DFT results

r2SCAN+rVV10 predicts that the reaction O-H* + Ru(tmm)(CO)3 → O-Ru(CO)3(tmm·H)* (Ru(tmm)(CO)3 = tricarbonyl(trimethylenemethane)ruthenium) at a full inhibitor layer of butyltrihydroxysilane (bound by Si(nBu)(OH)3 → SiC4H11O3* + H*; 2.8 per nm²), less one molecule per cell, on methyl-terminated amorphous SiO₂ with residual OH (2.8 Si-CH₃ and 1.4 OH per nm²), a model of SiOCH (cell footprint 1.45 nm²) (remark: a surface atom is drawn up, over an unknown barrier; an unconfirmed saddle; one patch of a glass that a learned potential made; the slab may have a lower form) has a Bader charge on the reacting O atom in the transition state of -1.47 e, a Bader charge on the reacting H atom in the transition state of 0.60 e, a Bader charge on the reacting Ru atom in the transition state of 0.95 e and a Bader charge on the reacting C atom in the transition state of -0.14 e.

r2SCAN+rVV10 gives the reaction O-H* + MoCl5 → O-MoCl4* + HCl at a full inhibitor layer of trichloro(propyl)silane (bound by Si(nPr)Cl3 + H* → SiC3H7Cl2* + HCl; 2.7 per nm²), less one molecule per cell, on amorphous Al₂O₃ surface with an OH density of 7.2 nm⁻² (cell footprint 1.11 nm²) (remark: one patch of a glass that a learned potential made; the slab has a lower form) a Bader charge on the reacting O atom in the transition state of -1.26 e, a Bader charge on the reacting H atom in the transition state of 0.50 e, a Bader charge on the reacting Mo atom in the transition state of 2.21 e and a Bader charge on the reacting Cl atom in the transition state of -0.52 e.